Computed values

- amorphous InGaZnO₄ with a surface OH density of 6.9 nm⁻², C atom (in C8H25N4Zr; bonded to 3 H and N; one of 8 alike) of reacted Zr(NMe2)4 (turned into C8H25N4Zr (with H from the slab, on Ga and O)), surface coverage 0.86 nm⁻²: r2SCAN ΔSCF on r2SCAN+rVV10 geometries (remark: its lab check passed, but had no case like this; one small patch, and a learned potential made the glass; the surface is metastable, as it has a lower form; other products may be lower) core-level C 1s binding energy (from the vacuum level of the adsorbate-free surface, calibrated to one measured line) 290.37 eV
- CH₃-terminated amorphous SiO₂ (4.1 Si-CH₃ nm⁻²), surface Si atom (bonded to 2 O and C, and to O of the adsorbate; 1.8 Å below the adsorbate-free surface's top heavy atom) beside reacted acetic acid (turned into C3H7O2 (with CH3 from the slab, on Si)), surface coverage 0.69 nm⁻²: r2SCAN+rVV10 (remark: one small patch, and a learned potential made the glass; other products may be lower) bond length Si-O 1.64 Å, bond length Si-C 1.84 Å, bond length Si-O (to the adsorbate) 1.62 Å